Relaxed structures from a DFT study of Hf on Ga's site next to a vacancy of O in Ga2O3 (C2/m)

They can include metastable forms and reference structures, such as a clean host or a free molecule. Learned potentials proposed many of the starting structures, and made any amorphous part.

A periodic cell (Ga67HfO101, charge +1), relaxed in HSE06:
169
Lattice="-3.3507 -4.5598 -11.2842 -1.3888 -12.1593 5.641 -10.8679 6.0797 -5.6454" pbc="T T T"
Ga -13.529 1.522 -15.265
O -13.05 -4.565 -13.49
O -13.077 -1.517 -13.49
O -13.059 1.524 -13.498
Ga -10.168 -3.006 -12.941
Ga -10.164 0.078 -12.942
O -9.187 -4.541 -12.663
O -9.19 -1.474 -12.659
Ga -13.407 -6.078 -12.333
Ga -13.375 -3.046 -12.332
Ga -13.375 0.012 -12.334
O -5.391 -4.564 -11.653
O -11.512 -6.084 -11.644
O -11.511 -3.03 -11.645
O -11.505 0.016 -11.648
O -7.432 -6.081 -10.95
O -13.582 -7.599 -10.93
O -13.561 -4.569 -10.923
O -7.441 -3.041 -10.93
O -13.559 -1.518 -10.926
Ga -5.548 -6.081 -10.251
Ga -11.694 -10.629 -10.221
Ga -11.701 -7.597 -10.245
Ga -11.69 -4.567 -10.223
Ga -5.559 -3.049 -10.24
Ga -11.677 -1.524 -10.231
Ga -11.672 1.524 -10.249
O -9.769 -7.602 -9.855
O -3.644 -6.082 -9.914
O -9.776 -4.538 -9.936
O -9.767 -1.516 -9.915
O -9.764 1.515 -9.914
Ga -8.799 -9.151 -9.718
Ga -8.8 -6.053 -9.72
Ga -8.779 -3.029 -9.632
Ga -8.784 -0.002 -9.614
O -12.015 -12.145 -9.074
O -12.002 -9.103 -9.076
O -5.906 -7.602 -9.077
O -12.005 -6.093 -9.075
O -5.906 -4.572 -9.081
O -12.017 -3.051 -9.075
O -5.904 -1.531 -9.077
O -12.013 -0.002 -9.083
O -11.989 3.044 -9.085
O -8.333 -12.175 -7.858
O -8.372 -9.17 -7.911
O -8.374 -6.028 -7.912
O -8.333 -3.023 -7.853
O -8.326 0.006 -7.844
Ga -5.442 -10.645 -7.308
Ga -11.514 -8.907 -7.293
Ga -5.316 -7.601 -7.345
Ga -11.516 -6.288 -7.293
Ga -5.44 -4.556 -7.307
Ga -11.562 -3.115 -7.301
Ga -5.437 -1.524 -7.301
Ga -11.556 -0.031 -7.309
Ga -11.555 3.028 -7.306
O -4.456 -12.16 -7.016
O -10.579 -10.535 -7.016
O -4.422 -9.145 -7.01
O -4.423 -6.058 -7.01
O -10.584 -4.66 -7.015
O -4.451 -3.044 -7.012
O -10.584 -1.565 -7.016
O -10.576 1.502 -7.011
O -10.568 4.555 -7.029
Ga -8.671 -13.699 -6.699
Ga -8.692 -10.715 -6.68
Hf -8.607 -7.598 -6.707
Ga -8.697 -4.483 -6.678
Ga -2.523 -3.038 -6.699
Ga -8.676 -1.5 -6.689
Ga -8.667 1.522 -6.678
O -6.706 -7.598 -6.052
O -6.785 -13.675 -6.009
O -6.803 -10.61 -6.014
O -12.897 -9.104 -6.01
O -12.902 -6.091 -6.012
O -6.803 -4.587 -6.015
O -6.786 -1.527 -6.006
O -6.783 1.52 -5.999
O -8.832 -12.157 -5.279
O -2.687 -4.551 -5.284
O -8.837 -3.037 -5.277
O -2.707 -1.523 -5.287
O -8.834 0.002 -5.277
O -8.826 3.046 -5.276
O -8.835 -9.124 -5.245
O -8.838 -6.07 -5.247
Ga -6.943 -12.183 -4.59
Ga -13.08 -7.6 -4.617
Ga -6.942 -3.013 -4.596
Ga -6.947 0.015 -4.588
Ga -6.939 3.05 -4.585
Ga -6.903 -9.168 -4.538
Ga -6.901 -6.028 -4.542
O -11.119 -7.595 -4.377
O -5.042 -15.203 -4.275
O -5.037 -12.158 -4.281
O -5.013 -9.125 -4.28
O -5.012 -6.074 -4.278
O -11.159 -4.544 -4.272
O -5.037 -3.044 -4.274
O -11.164 -1.509 -4.268
O -5.038 0 -4.275
O -11.16 1.527 -4.264
Ga -4.055 -13.683 -3.986
Ga -4.03 -10.651 -3.981
Ga -4.026 -7.601 -3.986
Ga -4.023 -4.55 -3.994
Ga -10.18 -3.025 -3.971
Ga -4.05 -1.519 -4
Ga -10.172 0.007 -3.975
Ga -10.164 3.043 -3.983
Ga -10.198 -9.127 -3.947
Ga -10.201 -6.06 -3.947
O -7.252 -7.596 -3.464
O -7.282 -10.662 -3.423
O -7.282 -4.532 -3.428
O -7.287 -1.509 -3.437
O -7.285 1.534 -3.431
O -3.59 -13.68 -2.217
O -3.593 -10.64 -2.209
O -9.713 -9.113 -2.196
O -3.585 -7.603 -2.212
O -9.711 -6.079 -2.196
O -3.577 -4.558 -2.22
O -9.712 -3.038 -2.203
O -3.582 -1.52 -2.227
O -3.583 1.517 -2.217
Ga -6.828 -7.593 -1.66
Ga -6.825 -4.541 -1.651
Ga -6.829 -1.5 -1.665
Ga -6.821 -10.648 -1.641
O -5.835 -12.167 -1.372
O -5.842 -9.116 -1.389
O -5.837 -6.069 -1.395
O -11.969 -4.562 -1.378
O -5.838 -3.023 -1.35
Ga -3.914 -12.162 -1.056
Ga -3.924 -9.124 -1.053
Ga -3.916 -6.084 -1.069
Ga -3.913 -3.038 -1.079
Ga -3.921 -0.001 -1.072
Ga -10.053 -7.595 -1.027
Ga -10.061 -4.553 -1.04
O -2.037 -9.133 -0.364
O -8.169 -7.597 -0.366
O -2.035 -6.084 -0.367
O -8.166 -4.551 -0.359
O -2.035 -3.041 -0.367
O -4.082 -4.56 0.333
O -4.091 -10.644 0.355
O -4.088 -7.6 0.351
O -10.221 -6.073 0.366
Ga -2.203 -10.643 1.031
Ga -2.204 -7.602 1.042
Ga -2.195 -4.565 1.032
O -6.425 -6.105 1.341
O -6.418 -9.128 1.36
Ga -5.43 -10.647 1.649
Ga -5.427 -7.616 1.646
O -2.516 -12.166 2.198
O -2.547 -9.12 2.199
O -2.555 -6.073 2.202
Ga -2.084 -12.164 3.977
Ga -2.09 -9.123 3.973

A periodic cell (Ga67HfO101, charge +2, net moment 1 μB), relaxed in HSE06:
169
Lattice="-3.3507 -4.5598 -11.2842 -1.3888 -12.1593 5.641 -10.8679 6.0797 -5.6454" pbc="T T T"
Ga -13.521 1.513 -15.266
O -13.074 -4.557 -13.488
O -13.075 -1.52 -13.491
O -13.063 1.518 -13.491
Ga -10.175 -3.036 -12.938
Ga -10.162 -0.008 -12.941
O -9.184 -4.554 -12.652
O -9.175 -1.523 -12.657
Ga -13.416 -6.075 -12.333
Ga -13.404 -3.036 -12.336
Ga -13.396 -0.003 -12.335
O -5.383 -4.568 -11.651
O -11.51 0.004 -11.651
O -11.513 -6.081 -11.641
O -11.52 -3.033 -11.645
O -7.428 -6.079 -10.952
O -13.576 -7.597 -10.925
O -13.574 -4.552 -10.932
O -7.435 -3.049 -10.931
O -13.577 -1.518 -10.924
Ga -11.684 -10.649 -10.251
Ga -5.541 -6.082 -10.264
Ga -11.686 -4.54 -10.258
Ga -11.689 -7.592 -10.248
Ga -5.552 -3.069 -10.235
Ga -11.684 -1.516 -10.233
Ga -11.683 1.515 -10.238
O -3.64 -6.086 -9.917
O -9.774 -4.541 -9.912
O -9.768 -1.508 -9.918
O -9.751 1.53 -9.936
O -9.756 -7.6 -9.824
Ga -8.772 -9.15 -9.698
Ga -8.776 -6.047 -9.703
Ga -8.777 -3.021 -9.638
Ga -8.78 0.005 -9.618
O -12.012 -12.152 -9.075
O -12.042 -9.126 -9.105
O -5.916 -7.609 -9.123
O -12.045 -6.065 -9.109
O -5.907 -4.583 -9.08
O -12.018 -3.038 -9.077
O -5.907 -1.557 -9.074
O -12.013 0.005 -9.082
O -12 3.039 -9.088
O -8.313 -12.2 -7.866
O -8.305 -9.188 -7.887
O -8.31 -6.012 -7.888
O -8.316 -2.999 -7.859
O -8.319 0.022 -7.848
Ga -5.424 -7.605 -7.365
Ga -5.447 -10.638 -7.311
Ga -11.679 -9.183 -7.336
Ga -11.679 -6.015 -7.339
Ga -5.453 -4.58 -7.305
Ga -11.555 -3.029 -7.305
Ga -5.453 -1.543 -7.301
Ga -11.554 0.007 -7.309
Ga -11.554 3.044 -7.311
O -10.71 -7.599 -7.07
O -4.464 -12.153 -7.008
O -10.564 -10.62 -7.022
O -4.464 -9.116 -7.01
O -4.46 -6.093 -7.011
O -10.569 -4.577 -7.019
O -4.471 -3.062 -7.003
O -10.569 -1.514 -7.015
O -10.565 1.528 -7.024
O -10.561 4.564 -7.041
Hf -8.784 -7.599 -6.755
Ga -8.657 -13.722 -6.699
Ga -8.653 -10.743 -6.697
Ga -8.661 -4.458 -6.697
Ga -2.566 -3.048 -6.683
Ga -8.667 -1.478 -6.691
Ga -8.664 1.532 -6.678
O -6.777 -13.687 -6.006
O -6.795 -10.62 -5.991
O -12.931 -9.131 -5.998
O -12.932 -6.075 -6.001
O -6.802 -4.586 -5.989
O -6.789 -1.519 -5.999
O -6.786 1.52 -5.979
O -8.824 -12.162 -5.283
O -2.707 -4.569 -5.285
O -8.833 -3.04 -5.279
O -2.709 -1.529 -5.278
O -8.833 0.007 -5.277
O -8.825 3.049 -5.28
O -8.763 -9.081 -5.234
O -8.769 -6.12 -5.232
Ga -6.938 -12.228 -4.587
Ga -13.082 -7.602 -4.594
Ga -6.949 -2.978 -4.588
Ga -6.954 0.024 -4.576
Ga -6.944 3.043 -4.58
Ga -6.938 -9.271 -4.446
Ga -6.945 -5.939 -4.446
O -5.033 -15.21 -4.269
O -5.038 -12.17 -4.264
O -5.049 -9.138 -4.302
O -11.13 -7.597 -4.333
O -5.056 -6.076 -4.307
O -11.148 -4.561 -4.294
O -5.049 -3.04 -4.267
O -11.163 -1.518 -4.276
O -5.043 0.002 -4.269
O -11.161 1.52 -4.275
Ga -4.045 -13.691 -3.976
Ga -4.034 -10.658 -3.986
Ga -4.063 -7.606 -4.003
Ga -4.044 -4.555 -4
Ga -10.18 -3.033 -3.973
Ga -4.055 -1.517 -3.991
Ga -10.176 0 -3.979
Ga -10.168 3.036 -3.985
Ga -10.184 -9.119 -3.945
Ga -10.191 -6.071 -3.943
O -7.207 -7.604 -3.512
O -7.312 -10.732 -3.377
O -7.314 -4.473 -3.378
O -7.298 -1.494 -3.426
O -7.297 1.534 -3.422
O -3.583 -13.691 -2.201
O -3.588 -10.654 -2.211
O -9.679 -9.105 -2.2
O -3.611 -7.61 -2.231
O -9.68 -6.075 -2.199
O -3.595 -4.569 -2.23
O -9.722 -3.035 -2.202
O -3.576 -1.524 -2.225
O -3.568 1.502 -2.217
Ga -6.824 -7.604 -1.671
Ga -6.827 -1.506 -1.658
Ga -6.825 -10.672 -1.601
Ga -6.815 -4.53 -1.61
O -5.844 -12.192 -1.358
O -5.847 -9.132 -1.415
O -5.847 -6.075 -1.413
O -11.962 -4.56 -1.385
O -5.831 -3.017 -1.33
Ga -3.924 -9.128 -1.059
Ga -3.92 -6.091 -1.076
Ga -3.907 -3.042 -1.081
Ga -3.919 -0.01 -1.068
Ga -3.947 -12.171 -1.041
Ga -10.052 -7.592 -1.029
Ga -10.06 -4.549 -1.039
O -2.037 -9.126 -0.373
O -8.158 -7.595 -0.373
O -2.038 -6.085 -0.378
O -2.035 -3.046 -0.383
O -8.162 -4.545 -0.34
O -4.091 -7.605 0.339
O -4.085 -4.571 0.322
O -4.1 -10.639 0.353
O -10.218 -6.082 0.355
Ga -2.212 -10.634 1.047
Ga -2.204 -7.602 1.04
Ga -2.192 -4.577 1.015
O -6.42 -9.128 1.355
O -6.417 -6.096 1.357
Ga -5.425 -7.619 1.64
Ga -5.433 -10.646 1.656
O -2.522 -12.162 2.199
O -2.541 -9.12 2.199
O -2.556 -6.079 2.197
Ga -2.082 -12.158 3.978
Ga -2.084 -9.12 3.975

A periodic cell (Ga67HfO101, charge +3), relaxed in HSE06:
169
Lattice="-3.3507 -4.5598 -11.2842 -1.3888 -12.1593 5.641 -10.8679 6.0797 -5.6454" pbc="T T T"
Ga -13.508 1.511 -15.27
O -13.055 -4.558 -13.476
O -13.051 -1.514 -13.49
O -13.054 1.519 -13.497
Ga -10.158 -3.097 -12.891
Ga -10.172 -0.042 -12.926
O -9.19 -1.566 -12.629
O -9.21 -4.689 -12.493
Ga -13.492 -6.037 -12.332
Ga -13.413 -3.013 -12.343
Ga -13.401 0.004 -12.337
O -5.36 -4.568 -11.667
O -11.445 -6.063 -11.615
O -11.524 -3.051 -11.621
O -11.513 -0.004 -11.636
O -7.377 -6.087 -11.065
O -13.657 -7.577 -10.91
O -13.581 -4.585 -10.91
O -7.458 -3.085 -10.924
O -13.566 -1.524 -10.93
Ga -9.092 -5.964 -10.595
Ga -11.637 -10.73 -10.244
Ga -5.533 -6.094 -10.24
Ga -11.749 -4.443 -10.191
Ga -5.583 -3.072 -10.247
Ga -11.679 -1.479 -10.227
Ga -11.692 1.527 -10.219
Hf -11.734 -7.62 -10.138
O -9.685 -7.522 -9.856
O -3.633 -6.082 -9.916
O -9.766 -1.536 -9.879
O -9.783 1.513 -9.9
O -9.825 -4.544 -9.799
Ga -8.683 -9.083 -9.598
Ga -8.754 -3.044 -9.585
Ga -8.79 -0.004 -9.619
O -11.993 -12.192 -9.065
O -5.938 -7.592 -9.092
O -5.95 -4.599 -9.089
O -5.912 -1.553 -9.082
O -12.034 0.018 -9.066
O -12.003 3.054 -9.071
O -12.007 -9.225 -8.993
O -12.059 -5.988 -8.999
O -12.063 -2.978 -9.045
O -8.321 -12.196 -7.856
O -8.305 0.026 -7.851
O -8.35 -9.115 -7.8
O -8.337 -3.041 -7.799
Ga -5.469 -13.678 -7.302
Ga -5.475 -10.618 -7.312
Ga -5.435 -7.597 -7.328
Ga -5.43 -4.562 -7.334
Ga -11.573 -3.003 -7.285
Ga -5.445 -1.531 -7.314
Ga -11.565 0.018 -7.295
Ga -11.528 3.052 -7.301
Ga -11.531 -9.173 -7.207
Ga -11.549 -6.046 -7.226
O -10.54 -7.591 -7.101
O -4.497 -12.144 -7.019
O -10.553 -10.687 -6.979
O -4.461 -9.115 -7.014
O -4.452 -6.079 -7.023
O -10.539 -4.537 -7.036
O -4.454 -3.048 -7.019
O -10.571 -1.5 -6.992
O -10.561 1.527 -7.007
O -10.533 4.569 -7.021
Ga -8.677 -13.712 -6.684
Ga -8.652 -10.715 -6.694
Ga -2.53 -3.043 -6.705
Ga -8.667 -1.452 -6.698
Ga -8.663 1.533 -6.67
Ga -8.736 -7.782 -6.482
Ga -8.746 -4.367 -6.484
O -6.845 -7.532 -6.087
O -6.836 -4.592 -6.07
O -6.8 -13.706 -6.004
O -6.803 -10.625 -5.995
O -12.899 -9.112 -5.989
O -12.9 -6.077 -5.989
O -6.786 -1.532 -6.016
O -6.768 1.515 -5.981
O -8.878 -6.073 -5.418
O -8.837 -12.183 -5.278
O -2.693 -4.552 -5.29
O -2.688 -1.523 -5.315
O -8.832 0.021 -5.28
O -8.804 3.038 -5.254
O -8.848 -9.165 -5.202
O -8.85 -2.987 -5.204
Ga -6.981 -12.183 -4.582
Ga -13.076 -7.595 -4.585
Ga -6.91 -6.089 -4.642
Ga -6.92 -3.032 -4.624
Ga -6.934 0.018 -4.632
Ga -6.933 3.001 -4.557
Ga -6.939 -9.17 -4.54
O -5.065 -15.238 -4.275
O -5.08 -12.151 -4.279
O -5.042 -9.116 -4.29
O -11.134 -7.603 -4.323
O -5.026 -6.091 -4.304
O -11.14 -4.545 -4.285
O -5.041 -3.052 -4.283
O -5.041 -0.01 -4.254
O -11.164 1.529 -4.255
O -11.18 -1.494 -4.241
Ga -4.165 -13.689 -3.968
Ga -4.079 -10.645 -3.973
Ga -4.033 -7.606 -3.984
Ga -10.18 -6.076 -3.995
Ga -4.04 -4.573 -4.014
Ga -4.039 -1.528 -4.048
Ga -10.17 0.015 -3.976
Ga -10.162 3.041 -3.978
Ga -10.21 -9.137 -3.912
Ga -10.214 -3.006 -3.916
O -7.293 -7.591 -3.48
O -7.275 -4.562 -3.476
O -7.334 -1.515 -3.515
O -7.299 -10.666 -3.414
O -7.242 1.471 -3.386
O -3.552 -1.543 -2.289
O -3.571 -13.685 -2.235
O -3.597 -10.645 -2.211
O -9.687 -9.113 -2.175
O -3.594 -7.604 -2.21
O -9.689 -6.079 -2.234
O -3.605 -4.577 -2.236
O -9.698 -3.005 -2.156
O -3.614 1.503 -2.228
Ga -6.929 -1.545 -1.799
Ga -6.826 -7.6 -1.692
Ga -6.806 -4.564 -1.695
Ga -6.821 -10.652 -1.645
O -5.84 -12.178 -1.369
O -5.845 -9.12 -1.398
O -5.842 -6.08 -1.389
O -11.954 -4.542 -1.389
O -5.869 -2.994 -1.323
Ga -3.926 -12.163 -1.06
Ga -3.932 -9.122 -1.053
Ga -3.928 -6.092 -1.053
Ga -10.067 -4.584 -1.084
Ga -3.853 -3.058 -1.132
Ga -3.82 -0.026 -1.146
Ga -10.026 -7.598 -1.032
O -2.038 -9.125 -0.354
O -8.148 -7.59 -0.366
O -2.043 -6.073 -0.36
O -8.159 -4.556 -0.385
O -2.012 -3.04 -0.376
O -4.081 -4.536 0.329
O -4.092 -10.647 0.351
O -4.095 -7.598 0.352
O -10.185 -6.058 0.364
Ga -2.195 -4.557 1.03
Ga -2.214 -10.628 1.055
Ga -2.223 -7.586 1.055
O -6.416 -9.112 1.361
O -6.387 -6.027 1.39
Ga -5.44 -10.638 1.63
Ga -5.431 -7.587 1.652
O -2.522 -12.154 2.208
O -2.547 -9.117 2.204
O -2.593 -6.057 2.202
Ga -2.045 -12.158 3.976

A periodic cell (Ga67HfO101, charge +2, net moment 1 μB), relaxed in HSE06:
169
Lattice="-3.3507 -4.5598 -11.2842 -1.3888 -12.1593 5.641 -10.8679 6.0797 -5.6454" pbc="T T T"
Ga -13.518 1.515 -15.273
O -13.08 -4.541 -13.497
O -13.062 -1.512 -13.495
O -13.061 1.524 -13.5
Ga -10.176 -3.042 -12.949
Ga -10.179 -0.017 -12.945
O -9.187 -1.528 -12.656
O -9.186 -4.556 -12.648
Ga -13.452 -6.04 -12.359
Ga -13.416 -3.019 -12.342
Ga -13.406 0.007 -12.342
O -11.517 -6.048 -11.673
O -5.391 -4.565 -11.656
O -11.517 -3.035 -11.646
O -11.519 0.004 -11.65
O -7.426 -6.081 -10.969
O -13.634 -7.601 -10.916
O -13.564 -4.569 -10.92
O -7.452 -3.047 -10.923
O -13.569 -1.521 -10.934
Ga -11.658 -10.72 -10.259
Ga -5.54 -6.086 -10.275
Ga -11.677 -4.479 -10.251
Hf -11.653 -7.594 -10.201
Ga -5.581 -3.057 -10.245
Ga -11.683 -1.491 -10.243
Ga -11.695 1.522 -10.231
O -9.645 -7.58 -9.854
O -3.641 -6.08 -9.918
O -9.76 -4.58 -9.885
O -9.772 -1.521 -9.905
O -9.784 1.514 -9.913
Ga -8.69 -9.15 -9.596
Ga -8.648 -6.03 -9.574
Ga -8.783 -3.038 -9.614
Ga -8.788 0 -9.628
O -12.013 -12.184 -9.083
O -5.942 -7.588 -9.096
O -5.95 -4.589 -9.091
O -12.022 -3.01 -9.079
O -5.906 -1.539 -9.077
O -12.036 0.009 -9.078
O -12.016 3.047 -9.081
O -12.007 -9.199 -9.03
O -12.025 -6.002 -9.021
O -8.314 -12.187 -7.861
O -8.315 0.022 -7.857
O -8.331 -9.136 -7.804
O -8.34 -3.027 -7.826
Ga -5.459 -13.674 -7.305
Ga -5.461 -10.625 -7.312
Ga -5.436 -7.595 -7.335
Ga -5.435 -4.563 -7.334
Ga -11.57 -3.014 -7.308
Ga -5.451 -1.529 -7.302
Ga -11.567 0.011 -7.307
Ga -11.56 3.044 -7.306
Ga -11.551 -9.158 -7.241
Ga -11.557 -6.047 -7.237
O -10.55 -7.592 -7.097
O -4.478 -12.147 -7.02
O -10.561 -10.666 -6.999
O -4.464 -9.111 -7.017
O -4.453 -6.079 -7.026
O -10.539 -4.542 -7.042
O -4.459 -3.048 -7.021
O -10.573 -1.507 -7.008
O -10.573 1.526 -7.018
O -10.571 4.567 -7.029
Ga -8.669 -13.705 -6.696
Ga -8.655 -10.708 -6.687
Ga -2.543 -3.04 -6.698
Ga -8.667 -1.463 -6.698
Ga -8.668 1.53 -6.682
Ga -8.722 -7.752 -6.531
Ga -8.715 -4.4 -6.54
O -6.829 -7.551 -6.076
O -6.827 -4.599 -6.072
O -6.788 -13.687 -6.002
O -6.791 -10.629 -5.996
O -12.906 -9.112 -6
O -12.907 -6.08 -5.998
O -6.791 -1.53 -6.001
O -6.78 1.515 -5.998
O -8.872 -6.082 -5.405
O -8.833 -12.17 -5.283
O -2.7 -4.553 -5.289
O -2.703 -1.524 -5.295
O -8.834 0.008 -5.284
O -8.826 3.047 -5.281
O -8.846 -9.15 -5.228
O -8.842 -3.005 -5.227
Ga -6.914 -6.088 -4.651
Ga -6.962 -12.177 -4.586
Ga -6.935 -9.162 -4.559
Ga -13.085 -7.598 -4.591
Ga -6.934 -3.009 -4.577
Ga -6.944 0.007 -4.595
Ga -6.94 3.013 -4.595
O -5.062 -15.227 -4.274
O -5.058 -12.149 -4.276
O -5.035 -9.118 -4.288
O -11.146 -7.603 -4.326
O -5.027 -6.084 -4.298
O -11.149 -4.555 -4.299
O -5.04 -3.049 -4.285
O -11.175 -1.502 -4.262
O -5.037 -0.005 -4.276
O -11.168 1.534 -4.272
Ga -4.13 -13.687 -3.974
Ga -4.051 -10.642 -3.983
Ga -4.037 -7.602 -3.989
Ga -10.181 -6.08 -4.002
Ga -4.039 -4.565 -3.995
Ga -4.047 -1.524 -4.001
Ga -10.18 0.016 -3.991
Ga -10.165 3.044 -3.985
Ga -10.207 -9.133 -3.939
Ga -10.211 -3.019 -3.945
O -7.291 -7.594 -3.483
O -7.296 -4.575 -3.492
O -7.297 -10.658 -3.424
O -7.291 -1.511 -3.436
O -7.294 1.511 -3.433
O -3.579 -13.683 -2.224
O -3.592 -10.647 -2.212
O -9.704 -9.113 -2.194
O -3.585 -7.608 -2.216
O -9.711 -6.085 -2.236
O -3.601 -4.566 -2.219
O -9.73 -3.03 -2.18
O -3.597 -1.533 -2.228
O -3.579 1.508 -2.215
Ga -6.827 -10.652 -1.651
Ga -6.831 -7.609 -1.696
Ga -6.815 -4.583 -1.721
Ga -6.804 -1.508 -1.68
O -5.844 -12.175 -1.376
O -5.845 -9.124 -1.398
O -5.841 -6.093 -1.398
O -11.979 -4.557 -1.39
O -5.865 -3.053 -1.364
Ga -3.936 -12.162 -1.055
Ga -3.931 -9.125 -1.056
Ga -3.925 -6.091 -1.063
Ga -10.089 -4.583 -1.081
Ga -3.93 -3.048 -1.069
Ga -3.922 -0.01 -1.07
Ga -10.057 -7.6 -1.048
O -2.035 -9.128 -0.369
O -8.161 -7.6 -0.378
O -2.039 -6.082 -0.367
O -8.16 -4.58 -0.405
O -2.037 -3.044 -0.374
O -4.093 -7.606 0.348
O -4.08 -4.569 0.341
O -4.093 -10.644 0.352
O -10.203 -6.066 0.354
Ga -2.217 -10.631 1.049
Ga -2.217 -7.589 1.043
Ga -2.198 -4.558 1.026
O -6.42 -9.128 1.36
O -6.401 -6.067 1.378
Ga -5.43 -7.613 1.648
Ga -5.432 -10.647 1.653
O -2.538 -12.157 2.198
O -2.54 -9.115 2.199
O -2.576 -6.063 2.199
Ga -2.095 -12.16 3.973

A periodic cell (Ga67HfO101, charge +1), relaxed in HSE06:
169
Lattice="-3.3507 -4.5598 -11.2842 -1.3888 -12.1593 5.641 -10.8679 6.0797 -5.6454" pbc="T T T"
Ga -13.533 -1.522 -15.254
Ga -13.521 1.514 -15.267
O -13.071 -4.556 -13.492
O -13.032 -1.519 -13.496
O -13.062 1.517 -13.493
Ga -10.188 -3.045 -12.942
Ga -10.183 -0.012 -12.945
O -9.184 -4.56 -12.659
O -9.189 -1.529 -12.66
Ga -13.411 -6.073 -12.337
Ga -13.435 -3.024 -12.35
Ga -13.429 -0.013 -12.347
O -11.512 -6.085 -11.649
O -5.387 -4.562 -11.645
O -11.53 -3.038 -11.649
O -11.522 0.006 -11.649
O -13.571 -7.601 -10.925
O -7.432 -6.078 -10.946
O -13.573 -4.563 -10.93
O -7.441 -3.046 -10.93
O -13.572 -1.517 -10.922
Ga -11.688 -10.65 -10.252
Ga -11.688 -7.594 -10.25
Ga -11.695 -4.538 -10.261
Ga -5.551 -6.107 -10.199
Ga -5.55 -3.069 -10.239
Ga -11.691 -1.512 -10.243
Ga -11.684 1.517 -10.242
O -9.76 -7.6 -9.86
O -3.636 -6.081 -9.925
O -9.784 -4.531 -9.929
O -9.775 -1.504 -9.922
O -9.757 1.532 -9.934
Ga -8.791 -9.154 -9.71
Ga -8.795 -6.043 -9.714
Ga -8.785 -3.017 -9.641
Ga -8.786 0.008 -9.622
O -12.015 -12.157 -9.083
O -12.025 -9.125 -9.099
O -5.905 -7.606 -9.056
O -12.029 -6.067 -9.102
O -5.902 -4.571 -9.073
O -12.025 -3.033 -9.08
O -5.9 -1.548 -9.081
O -12.018 0.008 -9.081
O -12.003 3.043 -9.084
O -8.325 -12.21 -7.867
O -8.337 -9.216 -7.908
O -8.338 -5.986 -7.91
O -8.326 -2.991 -7.864
O -8.32 0.025 -7.853
Ga -5.435 -13.671 -7.309
Ga -5.419 -10.612 -7.303
Ga -11.63 -9.158 -7.326
Ga -11.632 -6.04 -7.329
Ga -5.421 -4.599 -7.302
Ga -11.563 -3.027 -7.308
Ga -5.444 -1.543 -7.307
Ga -11.567 0.011 -7.303
Ga -11.565 3.047 -7.3
O -10.646 -7.599 -7.059
Ga -5.649 -7.602 -7.139
O -4.455 -12.149 -7.01
O -10.572 -10.638 -7.022
O -4.465 -9.084 -7.013
O -4.461 -6.121 -7.014
O -10.572 -4.563 -7.019
O -4.458 -3.059 -7.008
O -10.575 -1.51 -7.018
O -10.57 1.528 -7.027
O -10.566 4.566 -7.039
Hf -8.651 -7.6 -6.755
Ga -8.667 -13.724 -6.698
Ga -8.662 -10.746 -6.701
Ga -8.664 -4.457 -6.702
Ga -2.551 -3.049 -6.687
Ga -8.67 -1.477 -6.694
Ga -8.669 1.534 -6.68
O -6.779 -13.687 -6.009
O -6.791 -10.643 -6.003
O -12.915 -9.123 -6.004
O -12.916 -6.077 -6.004
O -6.793 -4.561 -6.004
O -6.784 -1.518 -6.006
O -6.784 1.518 -5.994
O -8.83 -12.168 -5.285
O -2.701 -4.556 -5.284
O -8.833 -3.035 -5.284
O -2.701 -1.523 -5.279
O -8.832 0.004 -5.283
O -8.833 3.045 -5.279
O -8.781 -9.101 -5.248
O -8.783 -6.1 -5.248
Ga -6.935 -12.211 -4.596
Ga -13.073 -7.6 -4.593
Ga -6.94 -2.999 -4.6
Ga -6.947 0.012 -4.59
Ga -6.95 3.037 -4.588
Ga -6.915 -9.228 -4.514
Ga -6.917 -5.983 -4.518
O -5.029 -15.208 -4.272
O -5.032 -12.171 -4.266
O -5.027 -9.14 -4.281
O -11.132 -7.595 -4.318
O -5.03 -6.071 -4.284
O -11.146 -4.56 -4.29
O -5.037 -3.04 -4.268
O -11.159 -1.518 -4.277
O -5.037 -0.005 -4.275
O -11.156 1.517 -4.283
Ga -4.042 -13.691 -3.978
Ga -4.027 -10.661 -3.98
Ga -10.179 -9.118 -3.955
Ga -4.048 -7.605 -3.995
Ga -10.18 -6.071 -3.954
Ga -4.029 -4.55 -3.99
Ga -10.176 -3.033 -3.977
Ga -4.045 -1.519 -3.989
Ga -10.173 0.001 -3.982
O -7.216 -7.604 -3.504
O -7.293 -10.697 -3.408
O -7.293 -4.511 -3.411
O -7.292 -1.508 -3.436
O -7.289 1.521 -3.433
O -3.579 -13.688 -2.203
O -3.583 -10.653 -2.205
O -9.688 -9.107 -2.203
O -3.599 -7.608 -2.22
O -9.688 -6.076 -2.202
O -3.579 -4.564 -2.219
O -9.715 -3.036 -2.206
O -3.572 -1.526 -2.221
O -3.575 1.5 -2.217
Ga -6.824 -7.603 -1.677
Ga -6.824 -1.515 -1.667
Ga -6.825 -10.663 -1.629
Ga -6.816 -4.543 -1.639
O -5.842 -12.184 -1.368
O -5.844 -9.129 -1.403
O -5.839 -6.078 -1.403
O -11.963 -4.555 -1.385
O -5.828 -3.029 -1.348
Ga -3.924 -9.126 -1.054
Ga -3.912 -6.087 -1.064
Ga -3.902 -3.043 -1.066
Ga -3.913 -0.014 -1.061
Ga -3.938 -12.17 -1.042
Ga -10.057 -7.595 -1.034
Ga -10.058 -4.551 -1.044
O -2.037 -9.125 -0.369
O -8.162 -7.599 -0.379
O -2.04 -6.086 -0.364
O -8.16 -4.55 -0.355
O -2.037 -3.042 -0.363
O -4.093 -7.607 0.347
O -4.084 -4.569 0.333
O -4.095 -10.642 0.357
O -10.217 -6.079 0.354
Ga -2.206 -10.634 1.047
Ga -2.203 -7.593 1.043
Ga -2.202 -4.547 1.083
O -6.426 -6.106 1.345
O -6.425 -9.135 1.354
Ga -5.433 -7.624 1.64
Ga -5.434 -10.649 1.655
O -2.523 -12.158 2.202
O -2.536 -9.118 2.199
O -2.552 -6.084 2.209
Ga -2.088 -12.154 3.985
